Computed values

Crystal, Space group, Theory, Remark, Result
FNbO7Ta2, Cmmm, DFT (r2SCAN), -, C11 441 GPa; C12 194 GPa; C13 64.1 GPa; C22 460 GPa; C23 51.0 GPa; C33 740 GPa
AlAuGa, P42/mmc, DFT (r2SCAN), -, size of the Al NMR quadrupolar coupling C_Q 2.42 MHz; Al NQR frequency ν_NQR (highest line) 0.727 MHz
BaCo2Ga9, P6/mmm, DFT (r2SCAN), -, wavelength of the reflectance dip 420 nm; R_min at the reflectivity dip 56 %
Hf4BCS2, P2/m, DFT (r2SCAN), -, wavelength of the reflectance dip 570 nm; R_min at the reflectivity dip 32 %
Pt2Sn4Y3, C2/m, DFT (r2SCAN), -, average Bader volume of Y 16.8 Å^3; average Bader volume of Pt 29.3 Å^3; average Bader volume of Sn 27.9 Å^3
NiS2Ti6, P-62m, DFT (r2SCAN), "metallic, and in good metals electrons carry most of the heat", bulk/shear modulus ratio 1.73; longitudinal acoustic velocity 7.26 km/s; transverse sound velocity 4.15 km/s; mean sound velocity v_m 4.61 km/s; T_Debye 563 K; minimum lattice contribution to the thermal conductivity 1.5 W/m·K
marcasite-type As2Os, -, DFT (r2SCAN), -, C44 92.5 GPa; C55 165 GPa; C66 167 GPa
C5H4ClIN4O, P21/c, r²SCAN+rVV10, -, calculated direct band gap with SOC 2.98 eV
P3S2TeY6, C2/m, DFT (r2SCAN), -, "resistivity × MFP, worst axis 29.0 ×10⁻¹⁶ Ω m²"
AgCuF8Pd2, P-1, DFT (r2SCAN), -, m(Ag) 0.09 μ_B; m(Cu) 0.73 μ_B
Rb3Ge2TaO8, P-3m1, DFT (r2SCAN), -, germanium electric field gradient (V_zz) -9.72 ×10²¹ V/m²; EFG asymmetry parameter η at the Ge site 0.00; size of the Ge NMR quadrupolar coupling C_Q 46.1 MHz; Ge NQR frequency ν_NQR (highest line) 7.68 MHz; tantalum electric field gradient (V_zz) 6.49 ×10²¹ V/m²; EFG asymmetry parameter η at the Ta site 0.00
B2MnV2, P4/mbm, DFT (r2SCAN), -, real part of the dielectric function at 633 nm 5.8; ε″(633 nm) 27
F2OSb2Sr2Zr2, I4/mmm, DFT (r2SCAN), -, net magnetization 0.00 μB/atom
Cu3O14P4, P21/c, hybrid DFT (HSE06), -, calculated lowest direct bandgap 0.37 eV
As4Ni3RuY2, P-4m2, DFT (r2SCAN), -, Ni–As nearest-neighbor distance 2.31 angstrom; Ru–As nearest-neighbor distance 2.45 angstrom; Y–As nearest-neighbor distance 3.12 angstrom
HfPdRhSn, F-43m, DFT (r2SCAN), -, density of states at the Fermi level with spin-orbit coupling 0.52 per eV per atom